Simulation summary

| crystal | symmetry | system | functional | remark | result |
|---|---|---|---|---|---|
| In-doped wurtzite GaN with In on 16.7% of cation sites | - | (0001) film, biaxial strain ε = +2%, one quasi-random cation arrangement in a Ga40In8N48 cell | r²SCAN+rVV10 | this method missed its lab check | optical permittivity perpendicular to c 5.94; optical permittivity along c 5.96 |
| amorphous HfO2 with 6.7 OH per nm² | - | In atom (bonded to 3 C, and to O of the surface) of intact adsorbed InMe3, coverage 0.84 per nm² | PBEsol ΔSCF on r²SCAN+rVV10 geometries | its lab check passed, but had no case like this; one small patch, and a learned potential made the glass; its calibration, in a metal, may not carry over | core-level In 3d5/2 binding energy (from the vacuum level of the adsorbate-free surface, calibrated to one measured line) 447.94 eV |
| amorphous In-Sn oxide (In:Sn = 5:1) | - | - | r2SCAN meta-GGA | a learned potential made the glass; not checked against measurements | mean electron effective mass 0.186 m_e; electronic dielectric constant 4.57; density 6.92 g/cm³ |
| α-cristobalite SiO2 (101) with silanol number αOH = 4.9 nm⁻² (single silanols) | - | C atom (in C8H14HfNO; bonded to 3 H and N; one of 2 alike) of the adsorbed product of the step O-Hf(C5H5)(NMe2)2* + MeOH → O-Hf(C5H5)(NMe2)(OMe)* + HNMe2 (earlier: HfCp(NMe2)3 binds at O-H and loses NMe2 as HNMe2), at a coverage of 0.61/nm² | HSE06 ΔSCF on r²SCAN+rVV10 geometries | its lab check passed, but had no case like this; the product may have lower forms | core-level C 1s binding energy (from the vacuum level of the adsorbate-free surface, calibrated to one measured line) 290.91 eV |
| diamond-cubic Ge | Fd-3m | Y on Ge's site, charge -1, Y relaxed off the site, no free-carrier scattering, 1e20 defects/cm³ | PBEsol (partly with r²SCAN force constants) + T-matrix and Boltzmann transport | the same calculation in r2SCAN missed its lab check on dopants that give free carriers; from a small supercell, whose images affect the defect strongly; the host's gap nearly or wholly closes in this functional; rough, as an atom is too loosely held to be harmonic; rough, as it relaxed to another structure than r2SCAN's; that move may be an artifact of one k-point; rough, as its distortion may be an artifact of one k-point | mean phonon-defect scattering rate from the mass change alone (0.5 THz) 0.00072 ns⁻¹; mean phonon-defect scattering rate from the mass change alone (1 THz) 0.014 ns⁻¹; mean phonon-defect scattering rate from the mass change alone (1.5 THz) 0.15 ns⁻¹; mean phonon-defect scattering rate from the mass change alone (2 THz) 1.3 ns⁻¹; mean phonon-defect scattering rate from the mass change alone (3 THz) 1.4 ns⁻¹; mean phonon-defect scattering rate from the mass change alone (4 THz) 0.41 ns⁻¹ |
| rutile TiO2/HfO2 (110) superlattice | - | 2/1 cation-plane sequence, zero-stress P-1 structure, ideal rutile axis convention, a ≤ b | DFT-LDA | not checked against measurements; the rutile cell can't hold a distortion that may lower it | lattice constant a 4.651 Å; lattice constant b 4.663 Å; lattice constant c 3.033 Å; volume per formula unit 32.88 Å³; largest deviation of a cell angle from 90° 1.3 degrees |
| gas-phase reaction Mg(iPrCp)2 → Mg(iPrCp) + iPrCp | - | - | a collision-limit estimate on ωB97M(2)//PBE0-D3(BJ) | not checked against measurements | log10 of an upper bound on the high-pressure rate constant in s⁻¹ (200 °C) -15.2; log10 of an upper bound on the high-pressure rate constant in s⁻¹ (300 °C) -8.7; log10 of an upper bound on the high-pressure rate constant in s⁻¹ (400 °C) -4.2 |
| S substituting for Mo at the metastable form of the coincidence interface of tetragonal MoSi2(110) with O-terminated α-quartz SiO2(0001) | - | A = 1.59 nm² per solute, coincidence lattice of 9:7 surface meshes, azimuthal rotation 19°, SiO2 strained by 4.4% and 4% | r2SCAN meta-GGA | this method missed its lab check; an idealized interface, with no sites tried inside the SiO2; the partner has distorted; the clean interface may be only metastable; the host has moments that may be an artifact; the conductor would break within itself first; the fracture surfaces are metastable; the bare oxygen-rich face may have a lower form | Rice-Wang change in the work of separation per solute atom (negative if embrittling) (solute on the MoSi2 fracture surface) -0.17 eV; change in the work of separation per area (solute on the MoSi2 fracture surface) -0.02 J/m² |